Calculated properties

Q: What does HSE06 give for Ru2Ir3Ag3 in Pmm2 (on the lattice of Ru2Co3Ag3)?
A: The calculated band gap is 0.00 eV.

Task: estimate the BLYP result for tetragonal Co₄Ag in I4/m, No. 87.
Answer: net magnetic moment 1.30 μB/atom

Task: estimate the PBEsol result for tetragonal Ga₂CuPS₂ in I4̄m2, No. 119 (+4.5% uniaxial strain along [001], other dimensions held).
Answer: calculated smallest direct gap 0.315 eV

Task: estimate the TASK result for LiNbO3-type ZnGeO₃ in R3c, No. 161 (at 4.5 GPa).
Answer: hole mass (harmonic mean over directions) 2.305 m_e

Q: What does r²SCAN+rVV10 give for orthorhombic PbCO₃ in Pmmn, No. 59?
A: The lattice constant a is 5.075 Å, the lattice constant b is 5.236 Å, the lattice constant c is 4.533 Å, the density is 7.368 g/cm³ and the mean distance to the nearest neighbour is 1.560 Å.
Experiment gives PbCO3 (cerussite, aragonite type, Pnma) a density of 6.55 g/cm³ (specific gravity).

Q: What does PET-OMat-S (machine-learned potential) give for tetragonal Zn₆CTeCl₆ in P4/mmm, No. 123?
A: The volume is 20.0 Å³/atom.

Q: What does MACE-MPA-0 (machine-learned potential) give for tetragonal Pd₅FeSb in P4/mmm, No. 123 (-0.75% uniaxial strain along [110])?
A: The volume is 16.7 Å³/atom.

Task: estimate the PET-OMat-S (machine-learned potential) result for Nb5Sb in Cmmm.
Answer: lowest optical phonon at the zone centre (negative if imaginary) 83.72 cm⁻¹

Q: What does r²SCAN+rVV10 give for trigonal MoTi₃HfS₁₀ in P3m1, No. 156 (on the lattice of HfTi3MoSe10)?
A: The density of states within about 0.4 eV of the Fermi level is 0.318 states/eV per atom.

Q: What does rev-vdW-DF2 give for hexagonal N in P6₃/mmc, No. 194 (remark: doubtful: two programs disagree under rev-vdW-DF2)?
A: The volume is 21.5 Å³/atom.

Task: estimate the PBEsol result for tetragonal TiAg₂MgSe₄ in I4̄, No. 82.
Answer: bulk modulus 55 GPa

Q: What does r2SCAN give for monoclinic W₂Zr₂N₃ in C2/m, No. 12 (+1.6% uniaxial strain along [100])?
A: The volume is 12.5 Å³/atom.

Task: estimate the HSE06 result for monoclinic PbZn₂As₃ in Cm, No. 8.
Answer: calculated band gap 0.00 eV

Q: What does B3LYP+SOC give for orthorhombic AlGa₆PSb₆ in Imm2, No. 44?
A: The calculated smallest direct gap is 0.939 eV.

Task: estimate the MACE-MPA-0 (machine-learned potential) result for YAuSTe in R-3m (remark: doubtful: it includes the strain energy of another functional's geometry).
Answer: formation energy -1.12 eV/atom

Task: estimate the PET-OMat-S (machine-learned potential) result for tetragonal V₂TiN in P4/nmm, No. 129 (on the lattice of ZrV2N).
Answer: bulk modulus 135 GPa